TiN(111), with a full layer of NH in the places of the next N, Ti atom (in C7H13N2Ti; bonded to 2 N and 5 C, and to N of the surface) of the adsorbed product of the step N-Ti(C5H5)(NMe2)2* + NH3 → N-Ti(C5H5)(NH2)(NMe2)* + HNMe2 (earlier: TiCp(NMe2)3 binds at N-H and loses NMe2 as HNMe2), coverage 1.08 per nm² / RPBE ΔSCF on r²SCAN+rVV10 geometries (remark: its lab check passed, but had no case like this; an idealized termination; the product may have lower forms; less sure for a transition metal in a compound) / core-level Ti 2p3/2 binding-energy shift (relative to the substrate's own line): 0.91 eV
hydroxylated (001) surface of anatase TiO₂ with 4.7 terminal OH groups per nm², Ti atom (in I3Ti; bonded to 3 I, and to 2 O of the surface) of the adsorbed product of the step O-H* + TiI4 → O-TiI3* + HI, coverage 0.78 per nm² / HSE06 ΔSCF on r²SCAN+rVV10 geometries (remark: its lab check passed, but had no case like this; the real surface's full reconstruction is left out; the product may have lower forms; less sure for a transition metal in a compound) / core-level Ti 2p3/2 binding-energy shift (relative to the substrate's own line): -1.46 eV